Simulation summary

r2SCAN meta-GGA gives Sb at the Ta position (SbTa) in LiNbO3-type LiO3Ta (remark: this charge state isn't settled) a Bader charge of the Sb atom in charge state +2 of 3.09 e.